r2SCAN+rVV10 predicts that Sr2La4Sb3O2 (I4/mmm) has a N(E_F) of 0.25 per eV per atom.
r2SCAN predicts that YAgAl (C2/m) has a N(E_F) of 0.50 per eV per atom.
r2SCAN predicts that Y6Cu5Au (Cmmm) has a N(E_F) of 0.53 per eV per atom.
r2SCAN predicts that BiPdIrO6 (P4_2nm) has a N(E_F) of 0.26 per eV per atom.
r2SCAN gives NiSnS (Pca2_1) a N(E_F) of 0.099 per eV per atom.
r2SCAN+rVV10 gives Ho5PdSb2 (Pnma) a N(E_F) of 0.55 per eV per atom.
r2SCAN gives RhPd2Al4 (Cmmm) a N(E_F) of 0.28 per eV per atom.
r2SCAN gives Y2Pd2Al3 (C2/m) a N(E_F) of 0.57 per eV per atom.